Simulation summary

formula & symmetry & case & method & remark & result \\
\hline
Cu (copper) & Fm$\bar{3}$m, No. 225 & (100) cleavage with Y replacing Cu atoms at the fracture plane, 3.92 Y per nm² or 1 per 4 primitive cells of the plane, neutral cell, cut between atomic planes 1.79 Å apart & DFT-r2SCAN & not checked against measurements & relaxed work of separation W$_{sep}$ (both surfaces combined) 2.20 J/m2 \\
TiC (titanium carbide) & Fm$\bar{3}$m, No. 225 & cleavage along the (210) plane, with a stepped cut in a cell of 4.33 × 9.68 Å & r2SCAN+rVV10 on r2SCAN geometries & not checked against measurements; may depend on the slab's thickness & relaxed W$_{sep}$ (two-surface total, lowest-energy r2SCAN geometry found) 6.00 J/m2 \\
AlN (aluminum nitride) & P6$_{3}$mc, No. 186 & cleavage along the (10$\bar{1}$4) plane, wurtzite structure, cut between atomic planes 0.38 Å apart, with Al outermost on both sides & HSE06 on r2SCAN geometries & not checked against measurements; the clean faces are a reconstruction, which may need heat to form; may depend on the slab's thickness & relaxed W$_{sep}$ (1×1 cell, total for the two surfaces) 5.95 J/m2 \\
Bi (bismuth) & R$\bar{3}$m, No. 166 & cleavage along the (10$\bar{1}$1) plane, A7 structure, with a stepped cut in a cell of 9.06 × 9.80 Å at 62° & DFT-r2SCAN & not checked against measurements; may depend on the slab's thickness & relaxed W$_{sep}$ (two-surface total, lowest-energy r2SCAN geometry found) 0.895 J/m2 \\
Cu3Pd & Pm-3m & cleavage on the (100) plane, L12 structure, cut between atomic planes 1.84 Å apart, with Cu outermost on one side and Cu and Pd on the other & r2SCAN+rVV10 on r2SCAN geometries & not checked against measurements & relaxed W$_{sep}$ (1×1 cell, total for the two surfaces) 4.09 J/m2; unrelaxed cleavage energy (total for both faces) 4.15 J/m2; maximum traction under rigid separation (estimated at the r2SCAN peak-traction opening) 25.4 GPa \\
BP & F-43m & cleavage on the (110) plane, cut between atomic planes 1.60 Å apart, with B and P outermost on both sides & HSE06 on r2SCAN geometries & not checked against measurements & relaxed W$_{sep}$ (1×1 cell, total for the two surfaces) 4.31 J/m2 \\
Rh & Fm-3m & cleavage through a sheet of Mo on Rh sites in the (111) plane, 4.0 Mo per nm² or 1 per 4 primitive cells of the plane, neutral cell, cut between atomic planes 2.19 Å apart & RPBE on rescaled r2SCAN geometries & not checked against measurements; may be of another magnetic state & relaxed work of separation W$_{sep}$ (both surfaces combined) 3.96 J/m2 \\
SrO (strontium oxide) & Fm$\bar{3}$m, No. 225 & cleavage along the (111) plane, cut between atomic planes 1.49 Å apart, with Sr outermost on one side and O on the other & r2SCAN+rVV10 on r2SCAN geometries & not checked against measurements; may depend on the slab's thickness & relaxed W$_{sep}$ (1×1 cell, total for the two surfaces) 7.14 J/m2; unrelaxed cleavage energy (total for both faces) 8.15 J/m2 \\